hexagonal palladium silicide (P-62m), vacancies created by randomly removing Pd atoms, 5% of Pd sites, equivalent to 3.2 per 100 total lattice sites, no thermal vibrations, isotropic average by LDA + Kubo-Greenwood on PBEsol geometries (remark: not checked against measurements; the extrapolation to zero broadening is over 20% unsure; part may come from the host's own distortion) => residual resistivity ρ<sub>0</sub> 27.5 μΩ·cm, ratio of residual resistivity ρ<sub>0</sub> to defect content 8.7 μΩ cm per % of sites
Zr(CH3NCH2)(N(CH3)2)3 adsorbed on Si-terminated ZrSi2(021) (axes c < a < b) by rev-vdW-DF2 => net QTAIM charge on the adsorbate -1.25 e, ΔΦ upon adsorption (1 adsorbate per 1.53 nm²) -1.41 eV, highest unscaled harmonic adsorbate frequency ω<sub>max</sub> 3010 cm-1